{"compound": "Mg2SrBa2As4", "space_group": "C2/m", "method": "r²SCANh", "mixing enthalpy with respect to C2/m Ba3Mg2As4 and C2/m Sr3Mg2As4 [meV/atom]": -14.36}